Computed values

ordered SrMgSi0.5Ge0.5 (P4mm) by HSE06 hybrid DFT => formation energy -0.52 eV atom⁻¹